DFT results

When the gas-phase dissociative ionization e⁻ + ZnMe(SH) → Zn(SH)⁺ + CH3 + 2 e⁻ is calculated with PBE0-D3(BJ)//ωB97X-D3(BJ) (remark: not checked against measurements), the thermochemical reaction threshold ΔE(0 K) is 11.22 eV.

When an O atom (bonded to 1 In, 1 Ga and 1 Zn; 3.03 Å from the defect) at interstitial H (charge -1; as a hydroxyl; nearest metals Ga at 2.4 Å, In at 2.6 Å, In at 2.8 Å, Ga at 2.8 Å and In at 2.8 Å) in a-InGaZnO4 (low density, 5.53 g/cc) is calculated with HSE06 on r²SCAN geometries (remark: such values missed their lab check; a learned potential made the glass; the structure isn't a minimum in HSE06; metals trap two of the electrons, and in HSE06 such forms are almost never as stable as charge +1; includes a lasting rearrangement of the glass), the ¹⁷O quadrupolar coupling constant C_Q is 5.59 MHz.

When the bromine–ruthenium neutral-atom pair in isolation (spin-polarized (unrestricted), lowest state found) is calculated with scalar-relativistic ωB97M-V (remark: unlike r2SCAN's), the N_α − N_β at R = 1 Å is 1 and the N_α − N_β at R = 1.5 Å is 1.

When the reaction Si-O + CH3OH → Si-OCH3 + H-O of one molecule with one Si-O bond in low-k organosilicate glass (SiCOH) with a 2:3 CH3:Si ratio (Si27C18O45H54 supercell) (single typical site: bond length 1.62 Å, Si under attack with 3 O and 1 C neighbors, departing O with 2 Si neighbors and a bond angle of 150°) is calculated with r²SCAN+rVV10 (remark: this method missed its lab check on reaction energies; the glass is a bond-switching model), the Gibbs free energy of reaction at 25 °C with each gas at 1 bar is 0.73 eV, the Gibbs free energy of reaction at 400 °C with each gas at 1 bar is 1.37 eV and the Gibbs free energy of reaction at 900 °C with each gas at 1 bar is 2.16 eV.

We ran one-shot HSE06 on r²SCAN+rVV10 orbitals and geometries on a free-standing (100) film of 8 cation layers cut from tetragonal (P42/nmc) HfO2 (indexed on a 3.6 × 3.6 × 5.2 Å cell, with 3 NH3 taken up on each face per 37 Å² cell) (remark: not checked against measurements) and found that its γ_surf (mean of both faces, relative to the crystal and free NH3 at 0 K) is 0.3 J m⁻², its relative energy (references: bulk monoclinic P21/c and free NH3, 0 K) is 253.1 meV per cation and its parent-crystal ΔE vs. bulk monoclinic (P21/c) is 155.5 meV per cation.

We ran r²SCAN-D4//ωB97X-D3(BJ) on the gas-phase dissociative ionization e⁻ + SiH2(py) → SiH2 + pyridine⁺ + 2 e⁻ (py: pyridine) (remark: not checked against measurements) and found that its thermochemical reaction threshold ΔE(0 K) is 10.35 eV.

When interstitial H diffusion in hexagonal ZrB2 (P6/mmm) (highest-energy transition state of (001) in-plane migration, H neighboring 2 B) is calculated with r2SCAN (remark: rough, from a coarse k-mesh), the relaxation volume is 2.7 Å³.

When a polycrystalline fcc Ir interconnect line with a 1 nm nonconducting liner (trench twice as deep as wide, 295 K, diffuse walls, grain length a third of the conductor's width) is calculated with PBEsol + a Boltzmann-Landauer line model (remark: not checked against measurements; some of the line model's inputs missed their lab checks), the line resistance per unit length at 12 nm trench width is 1070 Ω/μm.

When RhCl(NH2) → Rh(NH2) + Cl (gas phase) is calculated with PBE0-D3(BJ)//ωB97X-D3(BJ) (remark: not checked against measurements; a ground state's spin is unsure), the ΔE_diss(0 K) is 3.44 eV.

When the dipolar dissociation (DD) channel e⁻ + IrCl2(NH2) → Cl⁻ + [IrCl(NH2)]⁺ + e⁻ (gas phase) is calculated with ωB97M-V//ωB97X-D3(BJ) (remark: not checked against measurements), the thermochemical reaction threshold ΔE(0 K) is 8.31 eV.

When gaseous Cu(dmap) (name: (1-dimethylamino-2-propoxo)copper) is calculated with ωB97M-V without VV10//ωB97X-D3(BJ), the electric dipole moment is 5.36 D.

We ran r²SCAN+rVV10//rev-vdW-DF2 on Co(tmeda)Cl adsorbed on Co/Si-terminated CoSi(100) precovered with 15.4 Si per nm² (1.56 nm² cell, tmeda: tetramethylethylenediamine) (remark: the same calculation in rev-vdW-DF2 missed its lab check on clean surfaces; the surface itself rearranges; an adsorbed state may be short-lived; the layer is metastable; the slab's lower magnetic state isn't used; it binds differently on the clean surface) and found that its adsorption energy penalty vs. the clean surface (positive = weaker binding) is 0.68 eV.

When gaseous SiF2ClI (name: chlorodifluoroiodosilane) is calculated with ωB97M-V//ωB97X-D3(BJ), the ionisation energy (vertical) is 10.45 eV and the adiabatic ionization energy is 10.04 eV.

When the gas-phase reaction SiEt4 → SiHEt3 + C2H4 is calculated with PBE0-D3(BJ) (remark: not checked against measurements), the enthalpy of activation, ΔH‡, at T = 298 K for one step is 352.0 kJ mol⁻¹ and the molar entropy of activation for one step at 298 K and 1 bar is 0 J/(mol K).

When Au at an interstitial site in beta-Si3N4 (lowest formation energy configuration for each q) is calculated with r2SCAN (remark: not checked against measurements), the transition level ε(0/1-) measured from the VBM is 2.71 eV, the pressure coefficient of the (0/-1) transition level relative to the valence band maximum is 0 meV/GPa and the pressure coefficient of the depth of the (0/-1) charge transition level below the conduction band edge is 14 meV/GPa.

We ran r2SCAN on missing O atom with 2 H atoms added, near the boundary of amorphous HfO2 on amorphous InGaZn4O7 (1.0 Å deep in a-HfO2, measured from interface 1) (remark: one site in one model; the defect moves or rebonds away from this site; a lower structure may be missing; a nearby site is lower; a lower state of another sort isn't counted; not checked against measurements) and found that its total energy gain from adding 2 free H atoms, charge state +2 throughout is 3.76 eV.